First-principles data

SrSnF6 in R-3m | vdW-DF2 | heat of formation: -3.24 eV per atom
C$_{10}$H$_{10}$Cl$_4$N$_2$Pt in C2/m, No. 12, 1.5 GPa | r2SCAN+D3(BJ) | longest H bond length in the first coordination shell: 1.081 angstrom | volumetric change: -6.157 %
Ga$_2$Se$_2$S in R3m, No. 160 | TASK (remark: doubtful: the cells may differ in a second way, such as a distortion that only some of them made, so their differences needn't come from the stated change) | calculated energy band gap: 2.06 eV
ZrHf$_2$SiSe$_8$ in P-42m, No. 111 | HSE12s | calculated energy band gap: 0.99 eV
MgHg4S3Te2 in R3m | PBEsol | heat of formation: -0.26 eV per atom
LuSr$_2$SbO$_6$ in C2/m, No. 12 | AM05 | electron effective mass m*: 0.37 m0
Al$_3$GaBN$_5$ in R3m, No. 160, cell parameters taken from InAl$_3$BN$_5$ | PBEsol | calculated lowest direct band-gap energy E$_{dir}$: 2.588 eV
HgCd$_5$Se$_3$Te$_3$ in P3m1, No. 156 | r²SCAN (remark: doubtful: it includes the strain energy of another functional's geometry) | heat of formation: -0.55 eV per atom
In$_4$AuNi$_7$ in P-6m2, No. 187 | MACE-MPA-0 (machine-learned potential) | average volume per atom: 15.0 Å³ per atom
ZrSn$_2$S$_4$Se$_2$ in C2/m, No. 12 | r2SCAN+D3(BJ) | average Zr-site bond length (6 nearest neighbors): 2.655 angstrom
L10-ordered GaMn | HSE06 (remark: not the ground state) | net magnetization: 0.00 μ_B/atom
SbSe in Imm2 | LDA | density of states within about 0.2 eV of the Fermi energy: 0.070 states/eV per atom
Ni$_6$TiAs in P4/mmm, No. 123 | r²SCAN | average volume per atom: 11.3 Å³ per atom
Cd$_4$AtI$_7$ in Cm, No. 8 | r²SCAN | calculated lowest direct band-gap energy E$_{dir}$: 2.365 eV
2H-TaLiS$_2$, uniaxially strained by -1% along [1-100] | PET-OMAD-S (machine-learned potential) | average volume per atom: 15.2 Å³ per atom
MoZr$_3$C$_4$ in R-3m, No. 166 | r²SCAN | density of states within about 0.2 eV of the Fermi energy: 0.228 states/eV per atom | G$_{VRH}$: 183.0 GPa | Young's modulus (Voigt–Reuss–Hill average): 444.0 GPa | elastic modulus C$_{11}$: 491.1 GPa | elastic modulus C$_{12}$: 129.3 GPa | elastic modulus C$_{13}$: 147.9 GPa